When YRbO2 (space group R-3m, no. 166) is calculated with G0W0@r2SCAN, before the exciton, the calculated G0W0 band gap without excitonic effects is 6.03 eV.
When Zn4CuNiLa2 (space group Amm2, no. 38) is calculated with DFT-PBE, the total magnetic moment per atom is 0.00 μ_B/atom.
We ran DFT (r2SCAN) on PtNiGe (space group P-62m, no. 189) and found that its average volume per atom is 13.5 Å^3/atom.
When lithium pentafluoroorthotellurate (LiTeOF5) (space group C2/m, no. 12) is calculated with DFT (r2SCAN), the optical dielectric constant calculated with r2SCAN is 2.25.